First-principles data

Calculations on a neutral vacancy on the B sublattice in AlBNP (R3m, #160) (64-atom supercell) with HSE06+D3(BJ) yield a calculated E<sub>LUMO</sub> − E<sub>HOMO</sub> of 0.000 eV. Calculations on a S atom occupying a Br lattice site (site 2 of 3) in CuFeBr<sub>3</sub>I (P1, #1) (1/12 substitution) with HSE06 yield a calculated E<sub>LUMO</sub> − E<sub>HOMO</sub> of 1.294 eV, a total spin magnetic moment of the cell of 1 μB and a highest spin magnetic moment among all atomic sites of 3.956 μB. Calculations on Nb substituting for Pt in Sr3CuPtO6 (C2/c) (1 in 4) with HSE12 (remark: not the ground state) yield a calculated E<sub>LUMO</sub> − E<sub>HOMO</sub> of 0.166 eV, a total spin magnetic moment of the cell of 3 μB and a highest spin magnetic moment among all atomic sites of 0.747 μB. With HSE06, we obtain for Cd substituting for In (site 8 of 8) in In8As5Sb3 (Pm) (1 in 16) a calculated E<sub>LUMO</sub> − E<sub>HOMO</sub> of 0.000 eV. Calculations on AgIn<sub>3</sub>Sb<sub>2</sub>Te<sub>2</sub> (P-4m2, #115) with PBEsol+D3(BJ) yield a calculated E<sub>LUMO</sub> − E<sub>HOMO</sub> of 0.000 eV. Calculations on a neutral vacancy on the Te sublattice (site 1 of 2) in Sb<sub>4</sub>Te<sub>2</sub>Se (C2/m, #12) (42-atom supercell) with HSE06+D3(BJ) yield a calculated E<sub>LUMO</sub> − E<sub>HOMO</sub> of 0.000 eV. Calculations on a neutral S antisite on the Pt site (next to 6 Se) in SnPt<sub>2</sub>S<sub>2</sub>Se<sub>4</sub> (P3m1, #156) (36-atom supercell) with r2SCAN+D3(BJ) yield a calculated E<sub>LUMO</sub> − E<sub>HOMO</sub> of 0.080 eV. Calculations on a neutral Sn antisite on the Ge site (site 2 of 3) in SnGe<sub>3</sub>S<sub>2</sub>Se<sub>2</sub> (R3m, #160) (32-atom supercell) with HSE06 yield a calculated E<sub>LUMO</sub> − E<sub>HOMO</sub> of 0.157 eV. Calculations on a P atom occupying a Te lattice site in LaBiTe (P4/nmm, #129) (1/8 substitution) with HSE06 yield a calculated E<sub>LUMO</sub> − E<sub>HOMO</sub> of 0.000 eV. With r²SCAN, we obtain for an Ir atom occupying a vanadium lattice site in mcbirneyite (Cu<sub>3</sub>V<sub>2</sub>O<sub>8</sub>) (1/4 substitution) a calculated E<sub>LUMO</sub> − E<sub>HOMO</sub> of 0.092 eV. Calculations on a Cl atom occupying an O lattice site (site 3 of 5) in SrBiVO<sub>5</sub> (P-1, #2) (1/20 substitution) with DD-r2SCANH yield a calculated E<sub>LUMO</sub> − E<sub>HOMO</sub> of 2.684 eV, a total spin magnetic moment of the cell of 1 μB and a highest spin magnetic moment among all atomic sites of 0.170 μB. Calculations on a neutral vacancy on the Mo sublattice in MoBr<sub>4</sub> (C2/m, #12) (30-atom supercell) with mBEEF (remark: doubtful: the cell, or its vacuum, may be too small for this result) yield a calculated E<sub>LUMO</sub> − E<sub>HOMO</sub> of 0.035 eV.